Simulation summary

At the r2SCAN with spin–orbit coupling level, rhombohedral PtTi₃S₈ (platinum titanium sulfide) in R3̄m shows a valence-band spin splitting Δ_v of 0.00 meV, a linear-in-k valence-band spin-splitting parameter of 0.00 eV Å, a SOC-induced conduction-band spin splitting of 0.00 meV and a SOC-induced spin-splitting parameter α (conduction band) of 0.00 eV Å.
At the r2SCAN with spin–orbit coupling level, monoclinic C₁₄H₁₅NO₃S in P2₁ shows a valence-band spin splitting Δ_v of 0.00 meV and a SOC-induced conduction-band spin splitting of 0.00 meV.
At the r2SCAN with spin–orbit coupling level, monoclinic Ca₄Te₂SeS in P2/m shows a valence-band spin splitting Δ_v of 0.00 meV, a linear-in-k valence-band spin-splitting parameter of 0.00 eV Å, a SOC-induced conduction-band spin splitting of 0.00 meV and a SOC-induced spin-splitting parameter α (conduction band) of 0.00 eV Å.
According to r2SCAN with spin–orbit coupling, monoclinic GeIr₂Se₅ in P2/m has a valence-band spin splitting Δ_v of 0.00 meV, a linear-in-k valence-band spin-splitting parameter of 0.00 eV Å, a SOC-induced conduction-band spin splitting of 0.00 meV and a SOC-induced spin-splitting parameter α (conduction band) of 0.00 eV Å.
According to r2SCAN with spin–orbit coupling, triclinic Rb₄PoO₄ in P1̄ has a valence-band spin splitting Δ_v of 0.00 meV, a linear-in-k valence-band spin-splitting parameter of 0.00 eV Å, a SOC-induced conduction-band spin splitting of 0.00 meV and a SOC-induced spin-splitting parameter α (conduction band) of 0.00 eV Å.
According to r2SCAN with spin–orbit coupling, orthorhombic K₂Pd₃Te₄ (potassium palladium telluride) in Fmmm has a valence-band spin splitting Δ_v of 0.00 meV, a linear-in-k valence-band spin-splitting parameter of 0.00 eV Å, a SOC-induced conduction-band spin splitting of 0.00 meV and a SOC-induced spin-splitting parameter α (conduction band) of 0.00 eV Å.
According to r2SCAN with spin–orbit coupling, tetragonal Ag₂ZnP₂O₇ in P4₂/mnm has a valence-band spin splitting Δ_v of 0.00 meV, a linear-in-k valence-band spin-splitting parameter of 0.00 eV Å, a SOC-induced conduction-band spin splitting of 0.00 meV and a SOC-induced spin-splitting parameter α (conduction band) of 0.00 eV Å.
According to r2SCAN with spin–orbit coupling, hexagonal MoS₂ (molybdenum sulfide) in P6̄m2 has a valence-band spin splitting Δ_v of 0.00 meV and a SOC-induced conduction-band spin splitting of 11 meV.
According to r2SCAN with spin–orbit coupling, 18H-SiC has a valence-band spin splitting Δ_v of 0.00 meV and a SOC-induced conduction-band spin splitting of 0.00 meV.
According to r2SCAN with spin–orbit coupling, tetragonal Li₂LaAcF₈ (lithium lanthanum actinium fluoride) in I4̄ has a valence-band spin splitting Δ_v of 73 meV and a SOC-induced conduction-band spin splitting of 21 meV.
According to r2SCAN with spin–orbit coupling, ZrSe2S in P21/m has a valence-band spin splitting Δ_v of 0.00 meV, a linear-in-k valence-band spin-splitting parameter of 0.00 eV Å, a SOC-induced conduction-band spin splitting of 0.00 meV and a SOC-induced spin-splitting parameter α (conduction band) of 0.00 eV Å.
According to r2SCAN with spin–orbit coupling, Na3P3O6N3H3·H2O in C2 has a valence-band spin splitting Δ_v of 0.00 meV and a SOC-induced conduction-band spin splitting of 0.00 meV.